Computed values

## In3GaSb4 in I-42m, interstitial H
r²SCAN+rVV10, against HSE06's band edges results
defect's deepest level, from the nearer band edge: 0.06 eV
defect's donor level, below the conduction-band bottom: 0.06 eV
defect's acceptor level, above the valence-band top: 0.36 eV
formation energy of interstitial H⁺ at the valence-band top: 1.57 eV